r2SCAN with HSE06 band edges run on aluminum vanadate (AlVO4) [P-1], H in an interstitial position finished: unpaired electrons (charge +1) = 0.00, unpaired electrons (charge 0) = 1
r2SCAN with HSE06 band edges run on IrPS [P2_13], As replacing S finished: unpaired electrons (charge 0) = 1, unpaired electrons (charge -1) = 0.00
r2SCAN with HSE06 band edges run on Ga2GeN4Zn [I-42m], Al replacing Ge (remark: further charges may be stable) finished: unpaired electrons (charge 0) = 1, unpaired electrons (charge -1) = 0.00
r2SCAN with HSE06 band edges run on InF3 [R-3c], Al on In's site finished: unpaired electrons (charge +1) = 1, unpaired electrons (charge 0) = 0.00
r2SCAN with HSE06 band edges run on zinc sulfide (ZnS) [P3m1], S self-interstitial finished: unpaired electrons (charge +2) = 0.00, unpaired electrons (charge +1) = 1, unpaired electrons (charge 0) = 0.00, unpaired electrons (charge -2) = 0.00
r2SCAN with HSE06 band edges run on copper zinc silicon selenide (Cu2ZnSiSe4) [Pmn2_1], Si antisite on the Zn site (remark: further charges may be stable) finished: unpaired electrons (charge +2) = 0.00, unpaired electrons (charge +1) = 1, unpaired electrons (charge 0) = 0.00
r2SCAN with HSE06 band edges run on stillwellite-type barium borophosphate, B vacancy finished: unpaired electrons (charge +1) = 2, unpaired electrons (charge 0) = 1, unpaired electrons (charge -2) = 1, unpaired electrons (charge -3) = 0.00
r2SCAN with HSE06 band edges run on indium niobate (InNbO4) [C2/m], W replacing Nb (remark: further charges may be stable) finished: unpaired electrons (charge +1) = 0.00, unpaired electrons (charge 0) = 1
r2SCAN+rVV10 with HSE06 band edges run on Cd3Mg2S4Te [I-4m2], Fe replacing Mg finished: unpaired electrons (charge +1) = 5, unpaired electrons (charge 0) = 4
r2SCAN with HSE06 band edges run on ordered ZnSe0.25S0.75 [R3m], Zn vacancy, site 3a at 0 0 0 finished: unpaired electrons (charge +2) = 0.00, unpaired electrons (charge 0) = 0.00, unpaired electrons (charge -1) = 1, unpaired electrons (charge -2) = 0.00
r2SCAN with HSE06 band edges run on La3O6Y [R-3], Zr replacing Y, site 3a at 0 0 0 (remark: further charges may be stable) finished: unpaired electrons (charge +1) = 0.00, unpaired electrons (charge 0) = 1
r2SCAN with HSE06 band edges run on CdSbS2Cl [Pnma], Te on Sb's site finished: unpaired electrons (charge +1) = 0.00, unpaired electrons (charge 0) = 1, unpaired electrons (charge -1) = 0.00
r2SCAN with HSE06 band edges run on AgAlSSe [Cc], N replacing S (remark: further charges may be stable) finished: unpaired electrons (charge 0) = 1, unpaired electrons (charge -1) = 0.00
r2SCAN with HSE06 band edges run on β-silver metavanadate [Cm], Sr replacing Ag, site 2a at 0.3 0 0.91 (remark: further charges may be stable) finished: unpaired electrons (charge +1) = 0.00, unpaired electrons (charge 0) = 1
r2SCAN with HSE06 band edges run on PKU-5 (Al4B6O15), Be on B's site, site 9b at 0.18 0.04 0.31 (remark: further charges may be stable) finished: unpaired electrons (charge 0) = 1, unpaired electrons (charge -1) = 0.00
r2SCAN with HSE06 band edges run on molybdenum trioxide (MoO3) [P6_3/m], Cl replacing O, site 6h at 0.01 0.28 0.25 (remark: further charges may be stable) finished: unpaired electrons (charge +1) = 0.00, unpaired electrons (charge 0) = 1
r2SCAN with HSE06 band edges run on lithium orthogermanate (Li4GeO4) [Cmcm], Fe replacing Li, site 8g at 0.15 0.27 0.25 finished: unpaired electrons (charge +2) = 5, unpaired electrons (charge +1) = 4, unpaired electrons (charge 0) = 3, unpaired electrons (charge -2) = 3
r2SCAN with HSE06 band edges run on Li7O6Ta [R3], Li vacancy, site 9b at 0.02 0.73 0.56 (remark: further charges may be stable) finished: unpaired electrons (charge 0) = 1, unpaired electrons (charge -1) = 0.00
r2SCAN with HSE06 band edges run on zircon scandium vanadate, O vacancy (remark: further charges may be stable) finished: unpaired electrons (charge +2) = 0.00, unpaired electrons (charge +1) = 1, unpaired electrons (charge 0) = 0.00
r2SCAN with HSE06 band edges run on low quartz (silica), F in an interstitial position finished: unpaired electrons (charge +1) = 0.00, unpaired electrons (charge 0) = 1, unpaired electrons (charge -1) = 0.00
r2SCAN with HSE06 band edges run on rhombohedral barium titanate [R3m], La replacing Ti (remark: further charges may be stable) finished: unpaired electrons (charge 0) = 1, unpaired electrons (charge -1) = 0.00
r2SCAN with HSE06 band edges run on kesterite CZTSe, Sn vacancy finished: unpaired electrons (charge -2) = 2, unpaired electrons (charge -3) = 1
r2SCAN with HSE06 band edges run on hafnium(IV) nitride (Hf3N4) [C2/m], C replacing N, site 4i at 0.38 0 0.11 finished: unpaired electrons (charge +3) = 0.00, unpaired electrons (charge +1) = 0.00, unpaired electrons (charge 0) = 1, unpaired electrons (charge -1) = 0.00
r2SCAN+rVV10 with HSE06 band edges run on As4CdMgSn2 [I-4], Co replacing Sn, site 2d at 0 0.5 0.75 finished: unpaired electrons (charge +1) = 0.00, unpaired electrons (charge 0) = 1, unpaired electrons (charge -2) = 3
r2SCAN with HSE06 band edges run on orthorhombic scandium tungstate, F replacing O, site 8d at 0.17 0.36 0.2 finished: unpaired electrons (charge +1) = 0.00, unpaired electrons (charge 0) = 1, unpaired electrons (charge -1) = 0.00
r2SCAN+rVV10 with HSE06 band edges run on chalcopyrite-ordered GaSb0.5As0.5, Sb antisite on the Ga site finished: unpaired electrons (charge +2) = 0.00, unpaired electrons (charge +1) = 1, unpaired electrons (charge 0) = 0.00
r2SCAN with HSE06 band edges run on Ga5P3Se3 [Pmm2], Se vacancy, site 1b at 0 0.5 0.26 finished: unpaired electrons (charge 0) = 0.00, unpaired electrons (charge -1) = 1, unpaired electrons (charge -2) = 0.00
r2SCAN with HSE06 band edges run on BaZn2Si2O7 [Cmcm], N on O's site, site 8g at 0.19 0.97 0.25 finished: unpaired electrons (charge +1) = 2, unpaired electrons (charge 0) = 1, unpaired electrons (charge -1) = 0.00
r2SCAN with HSE06 band edges run on Ca3Ge4 [P63/m], Ga on Ge's site, site 6h at 0.37 0.06 0.25 finished: unpaired electrons (charge 0) = 1, unpaired electrons (charge -1) = 0.00
r2SCAN+rVV10 with HSE06 band edges run on BaGe2As2 [P42mc], As vacancy finished: unpaired electrons (charge +1) = 0.00, unpaired electrons (charge 0) = 1, unpaired electrons (charge -1) = 0.00
r2SCAN with HSE06 band edges run on barium antimonate (BaSb2O6) [P-31m], Mo replacing Sb finished: unpaired electrons (charge +1) = 0.00, unpaired electrons (charge 0) = 1
r2SCAN with HSE06 band edges run on BCaGaO4 [Ccc2], Be replacing B finished: unpaired electrons (charge +2) = 1, unpaired electrons (charge +1) = 0.00, unpaired electrons (charge 0) = 1, unpaired electrons (charge -1) = 0.00